DFT results

At the optB88-vdW//rev-vdW-DF2 level, the NiSi(010) surface step CH2(ad) → CH(ad) + H(ad) (Ni/Si-terminated, cell edges b < a < c) (remark: the same calculation in rev-vdW-DF2 missed its lab check) shows an activation barrier from the adsorbed reactant of 0.90 eV.
According to HSE06 on r2SCAN geometries, GaN (P63mc) with Si on 2.78% of the N sites (1.2×10²¹ cm⁻³) (periodic array of neutral dopants, at the undoped r2SCAN lattice, no spin-orbit coupling) (remark: not checked against measurements; the valence band edge is ill-defined) has a theoretical mean energy of the third-lowest minority-spin impurity band in the gap (above the valence band edge) of 1.74 eV, a theoretical bottom of the third-lowest minority-spin impurity band in the gap (above the valence band edge) of 1.69 eV, a theoretical top of the third-lowest minority-spin impurity band in the gap (above the valence band edge) of 1.90 eV, a filling of the third-lowest minority-spin impurity band in the gap of 25 %, a share on Si of the third-lowest minority-spin impurity band in the gap of 24 % and a share on Si's neighbors of the third-lowest minority-spin impurity band in the gap of 29 %.
According to HSE06 (partly with r2SCAN force constants) + T-matrix and Boltzmann transport, the F_N defect in wurtzite gallium mononitride (q = +2, n_def = 1 × 10²⁰ cm⁻³, no scattering by free carriers) (remark: the same calculation in r2SCAN missed its lab check on dopants that give free carriers; the defect's scattering is probably a little low) has a mean phonon-defect scattering rate from the force-constant change alone (1 THz) of 0.056 ns⁻¹, a mean phonon-defect scattering rate from the force-constant change alone (1.5 THz) of 0.35 ns⁻¹, a mean phonon-defect scattering rate from the force-constant change alone (2 THz) of 1.6 ns⁻¹, a mean phonon-defect scattering rate from the force-constant change alone (3 THz) of 75 ns⁻¹, a mean phonon-defect scattering rate from the force-constant change alone (4 THz) of 84 ns⁻¹ and a mean phonon-defect scattering rate from the force-constant change alone (6 THz) of 66 ns⁻¹.
According to r2SCAN on r2SCAN+rVV10 geometries, a surface W atom (bonded to 10 W, and to S of the adsorbate; level with the adsorbate-free surface's top heavy atom; one of 2 alike) beside reacted MeSH (split into CH3S (on W) and H (on W)) on clean W(110) surface (adsorbate coverage of 0.88 per nm²) (remark: other products may be lower) has a Bader charge of W (ground state) of 0.14 e and a Bader charge of W (with the core hole, counting its charge) of -0.43 e.
At the a collision-limit estimate on PBE0-D3(BJ) level, the gas-phase reaction AlEt2Cl → AlEtCl + Et (remark: not checked against measurements) shows a log10 of an upper bound on the high-pressure rate constant in s⁻¹ (200 °C) of -13.1, a log10 of an upper bound on the high-pressure rate constant in s⁻¹ (300 °C) of -7.3 and a log10 of an upper bound on the high-pressure rate constant in s⁻¹ (400 °C) of -3.2.
According to BEEF-vdW on rescaled rev-vdW-DF2 geometries, one Zr-for-Al substitution 2.3 Å deep in θ-CuAl2(001) with Al termination (remark: the same calculation in rev-vdW-DF2 missed its lab check on pure metals) has a substitution energy (Zr taken from solid Zr, Al returned to solid Al) of -0.30 eV and a segregation energy (from the like site 4.7 Å deep, negative if this site is favored) of 0.28 eV.
At the LDA + Kubo-Greenwood on PBEsol geometries level, atomic site-swapping disorder in titanium trialuminide (Al3Ti) in I4/mmm (D0₂₂-type, degree of long-range order 0.75 on a scale from 0 (random) to 1 (ordered), no phonons, directionally averaged) (remark: not checked against measurements) shows a residual resistivity of 162 μΩ cm.
At the r2SCAN + a Boltzmann size-effect model level, NiCuSb2 in P-3m1 ((10-10) top surface, current along [-12-10], single crystal with fully diffuse surfaces) (remark: not checked against measurements; its bulk resistivity comes from a calculation that missed its lab check) shows a square-wire resistivity at 295 K (5 nm wide) of 28.0 μΩ cm, a square-wire resistivity at 295 K (10 nm wide) of 17.9 μΩ cm and a square-wire resistivity at 295 K (20 nm wide) of 12.8 μΩ cm.
According to HSE06, an O vacancy holding one H (charge 0; as H on metal; the missing O was bonded to 3 Ga; nearest metals Ga at 1.7 Å, Ga at 2.0 Å, Ga at 2.1 Å, Ga at 3.4 Å and Ga at 3.6 Å) in amorphous In-Ga-Zn-O (In:Ga:Zn = 1:3:2) (remark: not checked against measurements; a learned potential made the glass) has an energy relative to the mean of the two neighbouring charge states (positive if this form is never stable) of 0.59 eV.
According to HSE06 ΔSCF on r2SCAN+rVV10 geometries, a surface Al atom (bonded to 4 O, and to C of the adsorbate; 1.4 Å below the adsorbate-free surface's top heavy atom) beside reacted C2H2 (turned into C2H3O (with OH from the slab, on Al)) on amorphous Al2O3 with 7.2 OH groups/nm² (adsorbate coverage of 0.90 per nm²) (remark: one small patch, and a learned potential made the glass; the surface is metastable, as it has a lower form; its calibration, in a metal, may not carry over; other products may be lower) has a core-level Al 2p3/2 binding energy (from the vacuum level of the adsorbate-free surface, calibrated to one measured line) of 79.07 eV.
At the LAK ΔSCF on r2SCAN geometries level, the metal atom (of those within 4 Å) whose 1s level changes most at an O vacancy (charge +2) in amorphous gallium-zinc oxide (2:1 Ga:Zn) (remark: not checked against measurements; a learned potential made the glass; some sites include a lasting rearrangement of the glass) shows a scatter (1σ) of the core-level Zn 2p binding-energy shift (over 4 sites where that is Zn) of 0.44 eV.
According to PBE0-D3(BJ), gaseous Se(vinyl)Cl has a Se-C distance (centre to ligand) of 1.883 Å, a Se-Cl distance (centre to ligand) of 2.151 Å, an intrinsic atomic orbital charge on the central Se of 0.34 e and a Bader charge on the central Se of 0.49 e.
At the r2SCAN on HSE06 geometries level, the N_i defect in baddeleyite (zirconium(IV) oxide) (charge +2, spin 1/2, about C1 symmetry, nucleus: O with 4 Zr at 2.10 to 2.27 Å, 2.46 Å from the atom with the most spin) (remark: in a test radical the isotropic part was over 25% off the all-electron value) shows an isotropic ¹⁷O hyperfine coupling a of -13.4 MHz and an axial ¹⁷O hyperfine coupling b (A∥ = a + 2b) of -3.67 MHz.
At the r2SCAN+rVV10 level, the reaction AsH3(g) → AsH2* + H* (dissociative adsorption) at the two atoms of one dimer (bare Si and bare Si) on clean Si(001)-2×1, calculated in a cell of four dimers (1.18 nm² cell) shows a zero-point correction to the activation barrier (from the adsorbed state) of -0.08 eV, a zero-point correction to the transition-state energy (relative to the separated reactants) of -0.01 eV, a zero-point correction to the adsorption energy before reaction of 0.07 eV and a zero-point correction to the reaction energy (from the separated reactants to the product) of 0.07 eV.
According to r²SCAN, wurtzite GaN doped with 16.7% Y on the cation sites (single-domain (0001) epitaxial film, +3% biaxial strain, alloy modeled by one Ga40Y8N48 SQS) (remark: not checked against measurements) has an elastic constant C11 of 250 GPa, an elastic constant C12 of 98 GPa, an elastic constant C13 of 95 GPa, an elastic constant C33 of 245 GPa and an elastic constant C44 of 86 GPa.
According to DD-r2SCAN, Ni on Ge's site in diamond-cubic Ge in Fd-3m (net spin 2 μB at charge 0 and 1 μB at charge -1) (remark: the spin is unsure; from an extrapolated curve; such values missed their lab check) has a relaxation energy (charge 0, from the geometry of charge -1) of 0.13 eV and a Huang Rhys factor (charge 0, from the geometry of charge -1) of 15.
At the HSE06 on r2SCAN geometries level, a Zn atom (bonded to 4 O; 3.09 Å from the defect) at interstitial H (charge -1; as H on metal; nearest metals Ga at 1.7 Å, In at 2.3 Å, Ga at 2.5 Å, Ga at 2.6 Å and Zn at 3.1 Å) in amorphous InGaZnO4 (cooled at 270 K/ps) (remark: such values missed their lab check; a learned potential made the glass; usually not the lowest form at this charge) shows a quadrupole coupling C_Q of ⁶⁷Zn of 29.6 MHz.
According to HSE06, wurtzite AlN doped with La (8.33% of all cation sites), with the dopants filling adjacent c-planes in sequence (fully relaxed Al44La4N48 supercell) (remark: the same calculation in r2SCAN+rVV10 missed its lab check) has an electromechanical coupling kt² of 7.5 %.
According to ωB97X-D3(BJ), the insertion reaction TaCl5 + SiCl2 → Ta(SiCl3)Cl4 in the gas phase has a reaction entropy at 298 K and 1 bar of -171.2 J/(mol K) and a zero-point contribution to the reaction enthalpy of 6.4 kJ/mol.
At the r2SCAN+rVV10 level, SiMe3(OEt) adsorbed on bare Co(0001) (molecular adsorption, coverage 0.68 nm⁻²) shows a net Bader charge on the adsorbate of -0.05 e, a work function change on adsorption of -0.98 eV and a magnitude of the adsorbate's Hirshfeld spin moment of 0.06 μB.
According to r2SCAN+rVV10, the reaction [C2H3N3]* + Ru(tmm)(CO)3 → [C2H3N3]Ru(tmm)(CO)2* + CO (Ru(tmm)(CO)3 = tricarbonyl(trimethylenemethane)ruthenium) at a full inhibitor layer of 1,2,4-triazole (bound by triazole → C2H3N3*; 3.8 per nm²), less one molecule per cell, on clean Ru(0001) surface (in-plane cell area 1.57 nm²) has a reacting Ru-N distance at the transition state of 2.72 Å and a reacting Ru-C distance at the transition state of 2.16 Å.
At the scalar-relativistic MP2 level, an isolated neutral La–W atom pair (lowest electronic state found, relative to the separated-atom limit) (remark: not checked against measurements; less sure, as one determinant describes the pair poorly) shows an interaction energy (0.9 Å apart) of 493.8 eV and an interaction energy (1 Å apart) of 307.5 eV.
According to dielectric-dependent range-separated hybrid r2SCAN, gold-doped penta-PdS2 monolayer, gold on the palladium site, free-standing has a most stable charge with Fermi level in mid gap of 0.00 e, a highest stable charge of 1 e and a lowest stable charge of -1 e.
According to r2SCAN-D4//ωB97X-D3(BJ), the gas-phase reaction e + Ta(O)H2 → TaH2 + O⁺ + 2e (remark: not checked against measurements; a ground state's spin is unsure) has a thermochemical threshold energy at 0 K of 22.29 eV.